Simulation summary

We ran r²SCAN+rVV10 on the reaction O-InMe(dmp)* + O3 → O-In(dmp)(OOOMe)* (oxidant's insertion; following O-H* + InMe2(dmp) → O-InMe(dmp)* + CH4; the grafted In is bonded to one O of the surface; dmp = 3-dimethylaminopropyl) on α-cristobalite SiO2(101) terminated by 4.9 non-geminal single silanol groups per nm² (periodic surface cell, 1.63 nm²) (remark: an electron probably moves on adsorption; the surface has already gained unpaired spins) and found that its change in zero-point energy on adsorption, before reaction is 0.02 eV.